When Al(CH$_{3}$)$_{3}$(a) + WOCl$_{4}$(a) → Al(CH$_{3}$)$_{3}$Cl(a) + WOCl$_{3}$(a) on a W(110) surface is calculated with optB88-vdW//rev-vdW-DF2 (remark: this method puts whole depositions too far uphill; a bond is so stretched that an adsorbate may be little more than its pieces), the ΔE of reaction with adsorbates at infinite separation is -1.29 eV.
We ran CCSD(T)//ωB97X-D3(BJ) on gaseous TeCl4 (name: tellurium tetrachloride) (remark: not checked against measurements) and found that its vertical ionization energy is 10.36 eV, its ionization energy (adiabatic) is 9.99 eV, its electron affinity (vertical) is 1.72 eV and its vertical detachment energy of the anion is 4.37 eV.
When lone antimony atom on a free-standing one-layer 1H-MoTe$_{2}$ membrane with one vacant Te column (two Te atoms missing) is calculated with rev-vdW-DF2 on r²SCAN+rVV10 geometries (remark: not checked against measurements; leaving the opening costs more), the cross-layer diffusion barrier starting at the landing site is 0.41 eV.
We ran HSE06 hybrid DFT on one H atom captured in an O vacancy in a-InGaZnO_x (In:Ga:Zn = 2:1:3) (site-averaged) (remark: a learned potential made the glass; not checked against measurements; leaves out levels buried in the valence band, so may be too shallow; some of its traps are shallow in r2SCAN, and may ionise in a larger cell) and found that its filled KS defect level referenced to the conduction-band minimum, charge -1 is -0.64 eV.
When one H2O molecule in organosilicate glass (SiCOH) with CH2 as a quarter of its bridges (modelled as Si32C16O48H32) (at one cell's bottleneck, in a ring of 9 Si, 1 C and 8 O atoms, centred 2.16 Å from the nearest atom of the undisturbed glass, closest contact H to O 1.68 Å) is calculated with rev-vdW-DF2 on r²SCAN+rVV10 geometries (remark: not checked against measurements; the glass is a bond-switching model), the energy barrier for permeation from the gas phase to the highest saddle point on the most favourable path through the glass is 0.42 eV and the diffusion barrier (highest point on the lowest-barrier path through the glass, relative to the lowest-energy site) is 0.93 eV.
We ran a mean-field microkinetic model on RPBE//rev-vdW-DF2 (worse than guessing on published processes) on thermal ALD of Mo on Mo(110) from MoCl4, then NH3 (doses: 10 Pa for 2 s then 100 Pa for 10 s, with 5 s purges) (remark: this model missed its lab check; no growth of Mo; that may be false, as this functional puts deposition too far uphill) and found that its net Mo growth per cycle at 100 °C is 0.00 atoms/nm², its net Mo growth per cycle at 200 °C is 0.00 atoms/nm² and its net Mo growth per cycle at 300 °C is -0.030 atoms/nm².
When a Si atom (bonded to 1 H at 1.50 Å, 1 N at 1.75 Å and 2 Si at 2.33 to 2.35 Å; bonded to the added H; 1.3 Å into the Si from the interface) at a regular Si-Si bond with added 2 H (charge 0; 1.3 Å into the Si from the interface) in a stack of N-incorporated SiO$_{2}$ on Si(001) is calculated with HSE06 ΔSCF (remark: atoms' shifts narrowly missed their lab check; one small model of the interface; the frozen core made Si's shifts 12% too large in test molecules), the silicon 2p core-electron binding energy relative to its average inside the Si with the defect absent is 0.81 eV.
We ran DFT (PBEsol) on interstitial N at the coincidence interface of Al3Sc(111) with O-terminated α-quartz SiO2(0001) (one solute atom per 0.87 nm², matched at 3:4 surface cells, rotated by 30°, SiO2 strained by 1.7% and 1.7%) (remark: the same calculation in r2SCAN missed its lab check; an idealized interface, with no sites tried inside the SiO2; the partner has distorted; a lower structure may exist; the conductor would break within itself first; the fracture surfaces are metastable; the bare oxygen-rich face may have a lower form) and found that its effect of solute on work of separation, per solute atom, Rice-Wang (positive = cohesion-enhancing, negative = embrittling), Al$_{3}$Sc-side fracture surface carrying the solute is 0.52 eV.
When wurtzite Al$_{0.75}$Sc$_{0.25}$N with 2.08% Gd on the cation sublattice (zero external stress, single Al$_{35}$Sc$_{12}$GdN$_{48}$ SQS cell, concerted ferroelectric switching via layered hexagonal geometry) is calculated with DFT-LDA, the switched charge density along c divided by two (P$_{s}$) is 115.9 μC cm⁻².
When the reaction TiCl4* + Si* → TiCl3* + SiCl* on Si/Ti-terminated C54-TiSi2(131) (axes a < b < c) is calculated with rev-vdW-DF2 (remark: the barrier may be too low, as DFT didn't follow the whole path), the transition-state Ti–Cl bond length for the bond being broken is 3.41 Å, the Cl-Si bond length in the transition state (forming bond) is 2.55 Å, the magnitude of the imaginary vibrational wavenumber at the saddle point, slab kept rigid is 87 cm-1, the Q$_{ads}$^TS (Bader, net) is -0.70 e and the zero-point energy contribution to the forward activation barrier is -0.01 eV.
We ran r²SCAN ΔSCF on r²SCAN+rVV10 geometries on a surface Al atom (bonded to 6 Ru and 3 Al, and to S of the adsorbate; level with the adsorbate-free surface's top heavy atom) beside adsorbed atomic S on pristine RuAl (110) facet (1.00 nm⁻² coverage) (remark: its lab check passed, but had no case like this; its calibration, in a metal, may not carry over) and found that its BE(Al 2p3/2) relative to the Fermi edge with single-line experimental calibration is 72.19 eV.
When HfO$_{2}$ (Pca2₁) doped with Si at 6.25% of the cation sublattice (film orientation (001), biaxial strain -3%, one Hf$_{30}$Si$_{2}$O$_{64}$ SQS, switching path: uniform, via tetragonal) is calculated with r²SCAN+rVV10 (remark: the tetragonal structure is distorted), the transition-state cell volume normalised by the number of cation sites is 31.90 Å^3 and the theoretical electronic band gap (at the transition state) is 4.69 eV.
We ran r²SCAN ΔSCF on r²SCAN+rVV10 geometries on a surface Si atom (bonded to 4 Ni and Si, and to Cl and Mo of the adsorbate; 0.2 Å above the adsorbate-free surface's top heavy atom) beside intact adsorbed MoOCl4 on bare NiSi(010), in the setting Pnma, whose b is the shortest axis (coverage 0.89 per nm²) (remark: its lab check passed, but had no case like this; the thin slab distorts; the surface is metastable, as it has a lower form; at best metastable, as a reacted form is lower) and found that its BE(Si 2p3/2) relative to the Fermi edge with single-line experimental calibration is 99.81 eV, its Si 2p3/2 chemical shift referenced to the substrate's own Si 2p3/2 line is 0.24 eV, its Si 2p3/2 core-level shift excluding final-state screening, relative to the same line of the substrate is 0.21 eV and its final-state contribution to the Si 2p3/2 core-level shift relative to the substrate peak is 0.03 eV.
When the gas-phase dissociative electron attachment e⁻ + SnMe3(OCH2CF3) → SnMe3 + OCH2CF3⁻ is calculated with B2GP-PLYP-D3(BJ)//ωB97X-D3(BJ) (remark: not checked against measurements), the thermodynamic threshold energy at 0 K is 1.32 eV.
When the reaction O-H* + MoF6 → O-MoF5* + HF at a full inhibitor layer of bis(dimethylamino)dimethylsilane (bound by SiMe2(NMe2)2 + H* → SiC4H12N* + C2H7N; 2.1 per nm²), less one molecule per cell, on OH-terminated amorphous SiO$_{2}$ (4.1 OH nm⁻²) (surface cell area 1.45 nm², p = 10 Pa) is calculated with transition-state theory on HSE06-D3(BJ)//r²SCAN+rVV10 (remark: not checked against measurements; its electronic state is in doubt; one patch of a glass that a learned potential made; the reference layer relaxed to a lower form; the slab has a lower form; with estimated vibrations), the log10 of the site-normalized net reaction rate in s⁻¹ at 250 °C, with competing channels neglected is -7.0, the log10 of the site-normalized net reaction rate in s⁻¹ at 400 °C, with competing channels neglected is -5.3 and the log10 of the site-normalized net reaction rate in s⁻¹ at 550 °C, with competing channels neglected is -4.2.
We ran harmonic transition-state theory on RPBE//rev-vdW-DF2 on the reaction Rh(acac)(cod)* → Rh(acac)* + cod* on Rh(111) precovered with 3.8 NH per nm² (1.57 nm² cell, acac: acetylacetonate, cod: 1,5-cyclooctadiene) (remark: DFT didn't follow the whole path; may be too fast, as any rise to the separated fragments isn't counted) and found that its log10 of the probability of reaction per impinging gas molecule at 300 °C, provided the layer does not block it is -36.9.
We ran DFT (PBEsol) on polar orthorhombic (Pca21) ZrO2 with Gd on 6.25% of the cation sites, Ga on 6.25% of the cation sites and compensating vacancies on 3.12% of the O sites (stress-free, one quasi-random Zr28Gd2Ga2O62 cell, single domain, axis 1 the long one and 3 along the polarization as counted from fluorite) (remark: not checked against measurements; uncertain, as one strain is very soft; functionals disagree widely) and found that its piezoelectric coefficient d$_{33}$ is -0.9 pm/V.
We ran ωB97M-V//PBE0-D3(BJ) on the gas-phase reaction SiH2Cl2 + NH3 → SiH2Cl(NH2) + HCl (remark: not checked against measurements; the barrier from the reactants' complex may be much higher) and found that its one-step activation enthalpy at 298 K relative to the separated reactants is 38.7 kJ/mol, its one-step Gibbs activation energy at 298 K and 1 bar with respect to the free reactants is 83 kJ/mol, its one-step Gibbs activation energy at 500 K and 1 bar with respect to the free reactants is 114 kJ/mol and its one-step Gibbs activation energy at 700 K and 1 bar with respect to the free reactants is 145 kJ/mol.
When a Zn atom (bonded to 4 O; 3.52 Å from the defect) at interstitial H (charge -1; as H on metal; nearest metals Ga at 1.6 Å, In at 2.2 Å, Zn at 3.5 Å, Zn at 3.8 Å and In at 4.0 Å) in low-density amorphous structure of InGaZnO$_{4}$ at 4.75 grams per cubic centimetre is calculated with HSE06 on r²SCAN geometries (remark: such values missed their lab check; a learned potential made the glass; usually not the lowest form at this charge), the ⁶⁷Zn NMR quadrupolar coupling parameter C_Q is 22.9 MHz.
We ran PBE0-D3(BJ)//ωB97X-D3(BJ) on the gas-phase electron-impact dissociative ionization HfOBr$_{2}$ + e⁻ → O⁺ + HfBr$_{2}$ + 2e⁻ (remark: not checked against measurements) and found that its thermodynamic threshold energy at 0 K is 21.06 eV.
We ran transition-state theory on rev-vdW-DF2//r²SCAN+rVV10 on the reaction [C4H9S]* + MoOF4 → F* + [C4H9S]MoOF3* at a full inhibitor layer of butanethiol (bound by BuSH → C4H9S* + ½ H2; 5.6 per nm²) on TiN(100) (clean surface) (surface cell area 1.78 nm², p = 10 Pa) (remark: not checked against measurements; from a constrained structure, not a true saddle; in the adsorbed product the ligand only bridges to the surface; other bonds change too; the reference layer relaxed to a lower form; the top may be a constrained point on the way into the layer; with estimated vibrations) and found that its log10 k$_{r}$ (reverse reaction, k$_{r}$ in s⁻¹) at 400 °C is 2.8.
We ran LC-ωPBE-D3(BJ)/SMD//B3LYP-D4 on the aqueous cleavage of the Sn-O bond of Sn(OH)3-OSn(OH)2CH3 (a cluster model of a tin-oxo resist) by HF2⁻ (3 additional explicit H₂O, etchant at 1 mol L⁻¹, path starting with binding of the new group at the metal center) (remark: this method missed its lab check; includes the metal's uptake of water; the metal may hold too few waters; forms with a further bridge, which can be much lower, were left out) and found that its relative Gibbs energy of the pre-reactive complex (25 °C, separated reactants as zero) is -13.2 kJ/mol, its first transition-state free energy with respect to infinitely separated reactants (tin–fluorine bond formation and hydrogen transfer, 25 °C) is 3.0 kJ/mol, its ΔG(INT) relative to isolated reactants (bond unbroken, new metal-bound group other than H₂O, T = 25 °C) is -56.7 kJ/mol, its G$_{rel}$(TS2) at 25 °C (Sn–O bond rupture, isolated reactants = 0) is -17.6 kJ/mol and its relative free energy of the product complex (PC) at 25 °C, with the sum of the isolated reactants set to zero is -73.7 kJ/mol.
When the etch step (*Si)GeH3 + H(g) → *Si• + GeH4(g) (H• breaking the last Ge-Si back bond, from the Ge side) on Si(111), with one H on each top Si atom (1.15 nm² cell) is calculated with HSE06-D3(BJ)//r²SCAN+rVV10 with a ωB97M-V cluster correction (remark: r2SCAN+rVV10 missed its lab check on barriers; no saddle was found; semilocal DFT tends to lower or remove radicals' barriers), the overall activation energy (maximum energy rise from any state to any later state, desorption included) is 0.24 eV.
When an O atom (bonded to 1 Si at 1.65 Å and 3 Y at 2.22 to 2.62 Å; 1.0 Å into the amorphous Y2O3 from the interface) in a stack of amorphous Y$_{2}$O$_{3}$ film on amorphous SiO$_{2}$ is calculated with PBEsol ΔSCF on HSE06 geometries (remark: atoms' shifts narrowly missed their lab check; one small model of the interface), the oxygen 1s binding energy minus its average over the interior of the amorphous Y$_{2}$O$_{3}$ layer is 1.37 eV, the initial-state O 1s CLS (vs. a-Y$_{2}$O$_{3}$ interior average) is 0.59 eV and the final-state contribution to the O 1s core-level shift relative to the mean line inside the amorphous Y$_{2}$O$_{3}$ is 0.78 eV.